Computed values

| formula | theory | remark | energy of the segregated solute minus that at its most stable site in bulk Ir [eV] |
|---|---|---|---|
| Co diffusion along the Σ5 (210)[001] symmetric tilt grain boundary in fcc Ir | GGA-PBEsol | the same calculation in r2SCAN missed its lab check | -0.21 |